Within MACE-MPA-0 (machine-learned potential), Zr4AsC2S [P-6m2, no. 187] is found to have an incompressibility of 157 GPa. Within PBEsol, V4InC2Sb [P-6m2, no. 187] is found to have an incompressibility of 148 GPa.